Simulation summary

CrB-type YGe by r2SCAN -> crystallographic density Dx 5.90 g cm⁻³, energy relative to the most stable decomposition products -37 meV/atom, atomization energy per atom 4.98 eV/atom, density of states at the Fermi level 0.44 per eV per atom
spinel ZnGa2O4 [Fd-3m] by r2SCAN+rVV10 -> crystallographic density Dx 6.23 g cm⁻³, energy relative to the most stable decomposition products -61 meV/atom, atomization energy per atom 4.81 eV/atom; vs measured: density 6.15 g/cm³
LiEr3In4 [P4/mmm] by r2SCAN+rVV10 -> crystallographic density Dx 8.61 g cm⁻³, energy relative to the most stable decomposition products 10 meV/atom, density of states at the Fermi level 0.42 per eV per atom
tetragonal barium molybdate(VI) by r2SCAN -> crystallographic density Dx 4.90 g cm⁻³, energy relative to the most stable decomposition products -114 meV/atom, atomization energy per atom 5.91 eV/atom; vs measured: density 4.975 g/cm³ (scheelite)
monoclinic sodium tin antimonide Na3SnSb3 [Cm, No. 8] by r2SCAN+rVV10 -> crystallographic density Dx 4.28 g cm⁻³, energy relative to the most stable decomposition products 16 meV/atom, atomization energy per atom 2.54 eV/atom, density of states at the Fermi level 0.09 per eV per atom
TiTa2C3 [Immm] by r2SCAN -> crystallographic density Dx 11.42 g cm⁻³, energy relative to the most stable decomposition products -3 meV/atom, atomization energy per atom 8.09 eV/atom, density of states at the Fermi level 0.29 per eV per atom
osarsite (OsAsS) by r2SCAN+rVV10 -> crystallographic density Dx 10.11 g cm⁻³, energy relative to the most stable decomposition products -45 meV/atom, atomization energy per atom 5.37 eV/atom; vs measured: density 10.07 g/cm³ (arsenopyrite type, 298 K, X-ray density)
orthorhombic potassium sodium selenide K3NaSe2 [Ibam, No. 72] by r2SCAN+rVV10 -> crystallographic density Dx 2.58 g cm⁻³, energy relative to the most stable decomposition products 41 meV/atom, atomization energy per atom 2.81 eV/atom
luzonite-type InGa3N4 by r2SCAN -> crystallographic density Dx 6.39 g cm⁻³, energy relative to the most stable decomposition products 55 meV/atom, atomization energy per atom 4.22 eV/atom
tetragonal HfSiAs [P4/nmm, No. 129] by r2SCAN -> crystallographic density Dx 8.84 g cm⁻³, energy relative to the most stable decomposition products 23 meV/atom, atomization energy per atom 5.41 eV/atom, density of states at the Fermi level 0.30 per eV per atom
monoclinic silver zirconium fluoride Ag2ZrF7 [P21/c, No. 14] by r2SCAN+rVV10 -> crystallographic density Dx 5.79 g cm⁻³, energy relative to the most stable decomposition products 31 meV/atom, atomization energy per atom 4.53 eV/atom
rock salt calcium monotelluride [Fm-3m, No. 225] by r2SCAN -> crystallographic density Dx 4.28 g cm⁻³, energy relative to the most stable decomposition products -1004 meV/atom, atomization energy per atom 4.10 eV/atom; vs measured: density 4.33 g/cm³ (B1), cohesive energy 662 kJ/mol, or 3.43 eV per atom (heats of formation)
SmNiSi2 [Cmcm] by r2SCAN -> crystallographic density Dx 6.59 g cm⁻³, energy relative to the most stable decomposition products -32 meV/atom, density of states at the Fermi level 0.38 per eV per atom
triclinic BaHf7AsO16 [P1, No. 1] by r2SCAN -> crystallographic density Dx 8.85 g cm⁻³, energy relative to the most stable decomposition products 124 meV/atom, atomization energy per atom 7.24 eV/atom
orthorhombic LiGd5 intermetallic [Pmma, No. 51] by r2SCAN -> crystallographic density Dx 6.96 g cm⁻³, energy relative to the most stable decomposition products 79 meV/atom, atomization energy per atom 3.54 eV/atom, density of states at the Fermi level 0.94 per eV per atom
hexagonal Y2Pt7Al12 intermetallic [P-6, No. 174] by r2SCAN -> crystallographic density Dx 8.84 g cm⁻³, energy relative to the most stable decomposition products 22 meV/atom, atomization energy per atom 5.41 eV/atom, density of states at the Fermi level 0.19 per eV per atom
pyrochlore Sn2Ta2O7 by r2SCAN -> crystallographic density Dx 7.87 g cm⁻³, energy relative to the most stable decomposition products 137 meV/atom, atomization energy per atom 6.21 eV/atom; vs measured: density 8.33 g/cm³ (sukulaite, synthetic)
spinel CdRh2O4 by r2SCAN -> crystallographic density Dx 7.46 g cm⁻³, energy relative to the most stable decomposition products -53 meV/atom, atomization energy per atom 4.36 eV/atom
tetragonal rhenium gallium germanide ReGaGe [I4mm, No. 107] by r2SCAN -> crystallographic density Dx 12.61 g cm⁻³, energy relative to the most stable decomposition products 38 meV/atom, atomization energy per atom 4.73 eV/atom
cubic perovskite lead(II) zirconate by r2SCAN -> crystallographic density Dx 7.99 g cm⁻³, energy relative to the most stable decomposition products 92 meV/atom, atomization energy per atom 6.06 eV/atom; vs measured: density 7.9826 g/cm³ (cubic perovskite, 520 K, X-ray density from lattice constant)
orthorhombic AlAsSe3 [Cmc21, No. 36] by rev-vdW-DF2 -> crystallographic density Dx 4.94 g cm⁻³, energy relative to the most stable decomposition products 19 meV/atom
tetragonal GeVO4 [I41md, No. 109] by r2SCAN+U -> crystallographic density Dx 5.43 g cm⁻³, energy relative to the most stable decomposition products -1 meV/atom
monoclinic tin selenide Sn5Se7 [C2/m, No. 12] by r2SCAN -> crystallographic density Dx 5.74 g cm⁻³, energy relative to the most stable decomposition products 29 meV/atom, atomization energy per atom 3.24 eV/atom, density of states at the Fermi level 0.17 per eV per atom
AsTeS5 [P1] by r2SCAN+rVV10 -> crystallographic density Dx 2.95 g cm⁻³, energy relative to the most stable decomposition products 82 meV/atom, atomization energy per atom 2.97 eV/atom
orthorhombic copper palladium sulfide CuPdS2 [Pmna, No. 53] by r2SCAN -> crystallographic density Dx 5.30 g cm⁻³, energy relative to the most stable decomposition products 35 meV/atom, atomization energy per atom 3.82 eV/atom, density of states at the Fermi level 0.29 per eV per atom
Zr23S32 [P1] by r2SCAN -> crystallographic density Dx 4.65 g cm⁻³, energy relative to the most stable decomposition products 58 meV/atom, atomization energy per atom 5.91 eV/atom, density of states at the Fermi level 0.29 per eV per atom
Tl2AsSe [P4/mmm] by r2SCAN -> crystallographic density Dx 9.05 g cm⁻³, energy relative to the most stable decomposition products 247 meV/atom, atomization energy per atom 2.48 eV/atom, density of states at the Fermi level 0.37 per eV per atom
tetragonal magnesium cadmium zinc sulfide Mg2CdZnS4 [I-42m, No. 121] by r2SCAN -> crystallographic density Dx 3.28 g cm⁻³, energy relative to the most stable decomposition products 22 meV/atom, atomization energy per atom 3.49 eV/atom
La5Si2Bi2 [Cmce] by r2SCAN+rVV10 -> crystallographic density Dx 6.97 g cm⁻³, energy relative to the most stable decomposition products 16 meV/atom, atomization energy per atom 4.96 eV/atom, density of states at the Fermi level 0.69 per eV per atom
tetragonal LaZnGa3 intermetallic [I4mm, No. 107] by r2SCAN -> crystallographic density Dx 6.92 g cm⁻³, energy relative to the most stable decomposition products -8 meV/atom, atomization energy per atom 3.37 eV/atom, density of states at the Fermi level 0.25 per eV per atom
Sr7CuW16O48 [P1] by r2SCAN+U -> crystallographic density Dx 7.06 g cm⁻³, energy relative to the most stable decomposition products 106 meV/atom
monoclinic Pb3CuGe5O14 [C2/c, No. 15] by r2SCAN -> crystallographic density Dx 6.67 g cm⁻³, energy relative to the most stable decomposition products 4 meV/atom, atomization energy per atom 4.72 eV/atom